RaBa4O5 [P63/mmc] | r2SCAN+rVV10 | crystallographic density D$_x$ 6.88 g/cc | cohesive energy 5.26 eV atom⁻¹
KB4CN3 [P-6m2] | DFT-r2SCAN | crystallographic density D$_x$ 1.87 g/cc | signed distance to the hull of all other phases (positive above) 21 meV per atom | cohesive energy 6.29 eV atom⁻¹